{"compound": "Al2PdAgMg", "space_group": "P-1", "method": "MACE-MPA-0 (machine-learned potential)", "remark": "doubtful", "enthalpy of mixing ΔH_mix from the C2/m end members MgAg2Al2 and MgPd2Al2 [meV per atom]": -7.234}